Computed values

We ran r²SCAN-D4//PBE0-D3(BJ) on the gas-phase reaction BMe2(NEt2) → BMe2(NHEt) + C2H4 (remark: not checked against measurements) and found that its reaction enthalpy at 298 K is 75.8 kJ/mol.
When Vac_N–Ti_Si in β-silicon nitride (charge -2, spin 1/2, on the N site with 3 Si at a mean 1.74 Å, about Cs symmetry, nucleus: Si with 4 N at 1.67 to 1.75 Å, 3.02 Å from the atom with the most spin) is calculated with r²SCAN on HSE06 geometries (remark: the isotropic part lacks core polarization), the isotropic ²⁹Si hyperfine coupling a is -15.5 MHz and the axial ²⁹Si hyperfine coupling b (A∥ = a + 2b) is -1.38 MHz.
When a Ga atom (bonded to 4 O at 1.79 to 1.89 Å) in low-density non-crystalline InGaZnO₄ (mass density 4.75 g/cm³) (defect-free, melt-quenched sample 6) is calculated with HSE06 on r²SCAN geometries (remark: such values missed their lab check; a learned potential made the glass), the quadrupole coupling C_Q of ⁷¹Ga is -26.3 MHz.
We ran r²SCAN + dilute-defect thermodynamics on the point defect Alᵢ in scandium trialuminide (space group Pm-3m, cubic) (aluminum split-interstitial pair centered on an aluminum lattice site, approx. ⟨100⟩-oriented) (remark: not checked against measurements) and found that its effective (Arrhenius) formation energy at 300 °C (stoichiometric crystal) is 3.17 eV, its effective (Arrhenius) formation energy at 300 °C (0.2 at.% excess Al) is 2.74 eV and its effective (Arrhenius) formation energy at 300 °C (0.2 at.% excess Sc) is 3.61 eV.
When O-vacancy defect near the interface of an amorphous SiO₂ film on amorphous InGaZnO₄ (distance to interface 1 = 2.2 Å, in a-InGaZnO₄, nearest neighbors 1 × Ga, 1 × In, 1 × Zn) is calculated with HISS (remark: one site in one model; a lower structure may be missing; the same calculation in HSE06 missed its lab check), the effective correlation energy U (charge +1) is -1.61 eV.
When one CO2 molecule in amorphous SiOCN with 11% H (modelled as Si40O40N18C10H14) (at one cell's bottleneck, in a ring of 8 Si, 1 C, 2 N and 5 O atoms, centred 2.17 Å from the nearest atom of the undisturbed glass, closest contact C to H 2.35 Å) is calculated with r²SCAN+rVV10 (remark: not checked against measurements; the glass is a bond-switching model; for the intact gas, which may also react with the glass), the barrier to permeation (highest point of the easiest path through the glass, relative to the free gas) is -0.05 eV, the barrier to diffusion (highest point of the easiest path through the glass, relative to the lowest site) is 0.45 eV and the zero-point correction to the barrier to permeation is 0.04 eV.
We ran binary-encounter-Bethe (BEB) theory on Hartree-Fock orbitals with an ωB97M-V threshold on gaseous Rh(MeCp)(CO)2 (name: dicarbonyl(methylcyclopentadienyl)rhodium) (remark: not checked against measurements; Hartree-Fock's electronic state may differ from DFT's) and found that its total electron-impact ionization cross section at 8 eV is 0.112 Å², its total electron-impact ionization cross section at 10 eV is 0.633 Å², its total electron-impact ionization cross section at 12 eV is 1.50 Å², its total electron-impact ionization cross section at 15 eV is 3.26 Å², its total electron-impact ionization cross section at 20 eV is 7.32 Å² and its total electron-impact ionization cross section at 30 eV is 14.4 Å².
When one Xe atom in amorphous carbon hydrogenated to 36 at.% H (model composition C₉₆H₅₄) (at rest in the deepest energy well of a single cell, centered 2.36 Å from the closest atom of the undisturbed matrix, with a closest contact of 2.67 Å between Xe and H) is calculated with r²SCAN+rVV10 (remark: the glass is a bond-switching model), the harmonic wavenumber of the guest with the glass held still (highest mode) is 120 cm-1, the harmonic wavenumber of the guest with the glass held still (2nd highest mode) is 90 cm-1 and the harmonic wavenumber of the guest with the glass held still (3rd highest mode) is 40 cm-1.
When gaseous MnMe(CO)⁻ (quartet, anion of: carbonyl(methyl)manganese) is calculated with ωB97X-D3(BJ), the shortest Mn-C distance (center to ligand) is 1.939 Å, the longest Mn-C distance (center to ligand) is 2.074 Å and the C-Mn-C angle is 180 degrees.
When a vacancy of oxygen at the 180-degree domain wall on (100) in polar orthorhombic (Pca21) Hf₀.₅Zr₀.₅O₂ (unreversed tetragonal mode, in-register polar layers, c-layered cations, q = +2, O site (CN = 3) at nonpolar parent position (0.25, 0.75, 0.25), ADW = 51 Å² per defect, DW motion via intra-tetrahedral O displacement) is calculated with r²SCAN+rVV10 (remark: not checked against measurements; the defect changes its form as the wall passes; a layer can be half reversed, so the wall's places are only nominal; the periodic cell distorts the wall's potential step; the wall slides freely from some places; the fixed cell favours places midway through a step; depends on the cell's width; a well on the path isn't counted; uncorrected for its images' field, which can attract the wall), the highest overall climb for the wall to pass the defect (easier direction) is 1.138 eV and the highest overall climb for the wall to pass the defect (harder direction) is 1.206 eV.
When Mnᵢ–B_Si in diamond cubic silicon (charge +1, spin 5/2, about C3v symmetry, nucleus: Si with 1 B at 2.09 Å and 3 Si at 2.39 Å, 4.3 Å from the atom with the most spin) is calculated with r²SCAN on HSE06 geometries (remark: the isotropic part lacks core polarization), the isotropic ²⁹Si hyperfine coupling a is -6.59 MHz and the axial ²⁹Si hyperfine coupling b (A∥ = a + 2b) is -0.61 MHz.
When HfCl4 adsorbed on a full inhibitor layer of butyltrihydroxysilane (bound by Si(nBu)(OH)3 + H* → SiC4H11O2* + H2O; 2.8 per nm²) on amorphous SiO₂ surface with an OH density of 4.1 nm⁻² (surface cell area 1.45 nm²) is calculated with transition-state theory on optB88-vdW//r²SCAN+rVV10 (remark: not checked against measurements; one patch of a glass that a learned potential made; the slab has a lower form; with estimated vibrations), the Arrhenius activation energy of molecular desorption (250 °C) is 1.63 eV, the log10 of the rate constant of molecular desorption in s⁻¹ (150 °C) is -1.9, the log10 of the rate constant of molecular desorption in s⁻¹ (250 °C) is 1.8 and the log10 of the rate constant of molecular desorption in s⁻¹ (350 °C) is 4.3.